Computed values

## ThMg35B72 [P6/mmm]
LDA results
mass density: 3.06 g cm⁻³
ΔE vs. competing phases: 24 meV per atom
DOS(EF): 0.23 per eV per atom